Computed values

Compound & Symmetry & Case & Functional & Remark & Result \\
\hline
VCo3N & Pm-3m & +1% biaxial strain in the (001) plane & PBE & - & mean density of states in a window of roughly ±0.2 eV centred on EF 1.084 states/eV per atom; spin polarisation near the Fermi level 37.63 %; maximum local spin moment 1.218 μ_B; strain energy Es 2.717 meV/atom; mean biaxial stress (tension positive) 4.245 GPa \\
AuAlGa & F4̄3m, no. 216 & - & LDA (VWN) & - & mean density of states in a window of roughly ±0.2 eV centred on EF 0.295 states/eV per atom; Fermi-surface average of vF 11.37 10⁵ m/s \\
Ag3Cu3Sn2 & Pm & +3% uniaxial strain along [100], other dimensions held & PBEsol & doubtful: the k-mesh, or the interpolation on it, may be too coarse & mean density of states in a window of roughly ±0.2 eV centred on EF 0.276 states/eV per atom \\
Ca2TiNbO6 & P4/mmm & on the lattice of Pb2TiNbO6 & PBEsol & - & mean density of states in a window of roughly ±0.2 eV centred on EF 0.210 states/eV per atom \\
ZnCuSi₂ & Pmn2₁, no. 31 & lattice fixed to that of CoCuSi₂ & LDA & - & mean density of states in a window of roughly ±0.2 eV centred on EF 0.327 states/eV per atom \\
RuNiGe₂ & Pmc2₁, no. 26 & - & RPBE & doubtful & mean density of states in a window of roughly ±0.2 eV centred on EF 0.190 states/eV per atom \\
YGaN2 & P4/mmm & - & PBEsol & doubtful & mean density of states in a window of roughly ±0.2 eV centred on EF 0.136 states/eV per atom \\
PtGe & P2₁3, no. 198 & - & SCAN & - & mean density of states in a window of roughly ±0.2 eV centred on EF 0.299 states/eV per atom \\